Computed values

formula	case	method	remark	result
Ce-doped polar orthorhombic Hf0.5Zr0.5O2 (Pca2₁) with Ce on 6.25% of cation sites	(001) film, ε_xx = ε_yy = -1%, single SQS cell (Hf15Zr15Ce2O64)	r2SCAN+rVV10	-	CN_eff(Ce) 6.7; mean Ce bond length 2.255 Å; CN_eff(Hf) 6.8; mean Hf bond length 2.128 Å; CN_eff(Zr) 6.8; mean Zr bond length 2.140 Å
gas-phase reaction Al(CH3CH(CH2)CH3)2(CH3O) → Al(CH3CH(CH2)CH3)(CH3O)(CH3) + CH3CHCH2	-	ωB97M-V//PBE0-D3(BJ)	this method missed its lab check on main-group barriers	enthalpy barrier at 298 K for one step 160.7 kJ mol⁻¹
the gas-phase ligand exchange MoOCl4 + SiH(CH3)3 → MoH(O)Cl3 + SiCl(CH3)3	-	transition-state theory with Eckart tunneling on PW6B95-D3(BJ)//ωB97X-D3(BJ)	not checked against measurements	decadic logarithm of the reaction rate constant in cm³ per molecule per second at 100 °C in the high-pressure limit -20.9; decadic logarithm of the reaction rate constant in cm³ per molecule per second at 200 °C in the high-pressure limit -19.6; decadic logarithm of the reaction rate constant in cm³ per molecule per second at 300 °C in the high-pressure limit -18.8; decadic logarithm of the reaction rate constant in cm³ per molecule per second at 400 °C in the high-pressure limit -18.1
gas-phase dissociative electron attachment e⁻ + IrCp(CO)(NCMe) → IrCp(CO)⁻ + MeCN	NCMe: acetonitrile	PBE0-D3(BJ)//ωB97X-D3(BJ)	not checked against measurements	thermodynamic energy threshold E_thr at 0 K 0.17 eV